Simulation summary

Ta at the Σ19 (116)[1-10] symmetric tilt grain boundary in bcc Mo, one solute atom per 0.61 nm²; DFT-PBEsol (remark: the same calculation in r2SCAN missed its lab check); segregation energy from a substitutional site in bulk Mo (negative if bound) (most stable site): -0.25 eV